* monoclinic 6H-perovskite Ba3CaIr2O9: DFT-r2SCAN (remark: may be too low, without LO-TO splitting) upper limit of the phonon spectrum 781 1/cm
* LiGdMnO3 in No. 63: r²SCAN+U (remark: has imaginary modes; may be too low, without LO-TO splitting) upper limit of the phonon spectrum 643 1/cm